Compound & Space group & System & Functional & Result \\
\hline
NiIn$_{24}$As$_7$Se$_{48}$ & P1, triclinic & - & r2SCAN+rVV10 & bulk elastic modulus 28 GPa \\
Ti$_2$WRh$_9$ intermetallic & R3m, rhombohedral & dilute Pt dopant & r2SCAN meta-GGA & enthalpy of dissolution per Pt atom -0.80 eV; E$_{sol}$(Pt) at the solubility limit 0.13 eV; misfit volume of Pt 1.3 Å^3 \\
zirconium niobium carbide ZrNb$_2$C$_3$ & P$\bar{3}$m1, trigonal & - & r2SCAN meta-GGA & volume 11.8 Å³/atom \\
Dy$_4$Pd$_3$AgBi$_4$ intermetallic & P$\bar{4}$3m, cubic & - & r2SCAN meta-GGA & bulk elastic modulus 81 GPa \\